Simulation summary

Q: What does DFT-r2SCAN give for lanthanum selenite (Pnma, #62) (temp. 300 K)?
A: The phonon frequency below which 50% of the heat is carried for a grain size of 100 nm is 44 cm⁻¹ and the phonon frequency below which 90% of the heat is carried for a grain size of 100 nm is 207 cm⁻¹.

Task: estimate the r²SCAN + spin-orbit coupling result for chalcopyrite zinc germanium arsenide (remark: The undoped crystal's own electrons and holes change the coefficient by 10 μV/K or more up to 10¹⁹ per cm³ at 900 K, and the second set's often at heavier doping and lower temperature too. Those values hang on the gap, and on giving electrons and holes the same relaxation time. r2SCAN usually makes a gap too narrow. HSE06 gives these bands a gap of 0.96 eV).
Answer: undoped electrical conductivity over relaxation time along the a axis at room temperature 2.3e-05 ×10¹⁸ per Ω m s, undoped electrical conductivity over relaxation time along the a axis at 600 K 0.013 ×10¹⁸ per Ω m s, undoped electrical conductivity over relaxation time along the a axis at 900 K 0.14 ×10¹⁸ per Ω m s, intrinsic electrical conductivity in the c direction divided by the relaxation time at room temperature 2.6e-05 ×10¹⁸ per Ω m s, intrinsic electrical conductivity in the c direction divided by the relaxation time at 600 K 0.014 ×10¹⁸ per Ω m s and intrinsic electrical conductivity in the c direction divided by the relaxation time at 900 K 0.15 ×10¹⁸ per Ω m s